Computed values

According to r²SCAN+rVV10, (Al, P)-codoped t-HfO2 (P42/nmc) with dopants on 6.25% and 6.25% of cation sites, respectively (zero pressure, one Hf28Al2P2O64 SQS) (remark: the tetragonal cell is distorted, and is tetragonal only on average) has a mean Bader charge of P of 3.88 e.